In7GaAsSb7 in R3m, +2.4% uniaxial strain along [0001]; MS2; computed bandgap 0.0 eV
MgPbO3 in R3c; HSE; computed bandgap 2.0 eV
MgZn5O6 in P3m1; GGA-PBE; computed bandgap 1.0 eV
tetragonal ordered Ge0.5Si2.5N4 in I-4, ε_biax = +3% in the (001) plane; HSE06@PBE; computed bandgap 4.8 eV